Simulation summary

Calculations on SiH2I adsorbed on Ni/Si-terminated NiSi(111) precovered with 1.3 iPr-amd per nm² (1.54 nm² cell, iPr-amd: N,N'-diisopropylacetamidinate) with rev-vdW-DF2 yield a q_Bader(ads) of -0.23 e, a ΔΦ (after minus before adsorption) of 0.27 eV and a highest harmonic vibrational frequency of the adsorbate of 2214 cm^-1.
With rev-vdW-DF2, we obtain for Al(CH₃)₃ adsorbed on Al-terminated Al₃Ti(110) precovered with 6.4 I per nm² (slab area 1.4 × 10⁻¹⁴ cm² per cell) (remark: the layer has a lower arrangement that the search missed) a q_Bader(ads) of -0.04 e, a ΔΦ (after minus before adsorption) of 0.24 eV and a highest harmonic vibrational frequency of the adsorbate of 3000 cm^-1.
Calculations on Ru(CH3C(O)CHC(CH2)O)(acac) adsorbed on Al/Ru-terminated RuAl(110) (acac: acetylacetonate) with rev-vdW-DF2 yield a q_Bader(ads) of -1.96 e, an adsorbate-induced work function change, one adsorbate per 1.77 nm² of -0.81 eV and a highest harmonic vibrational frequency of the adsorbate of 3060 cm^-1.
With rev-vdW-DF2, we obtain for adsorbed Si₂Cl₆ on the Si-terminated (111) surface of C54-phase TiSi₂ at a CH₃CH(CH₃)O precoverage of 3.7 nm⁻² (slab area 1.36 × 10⁻¹⁴ cm² per cell) (remark: the surface itself rearranges) a q_Bader(ads) of -0.02 e, a ΔΦ (after minus before adsorption) of 0.10 eV and a highest harmonic vibrational frequency of the adsorbate of 591 cm^-1.